[HSEsol] Ti4Co3Ni (space group Amm2) (remark: doubtful: it includes the strain energy of another functional's geometry): mixing enthalpy with respect to Cmcm TiCo and Cmcm TiNi = 33.72 meV atom⁻¹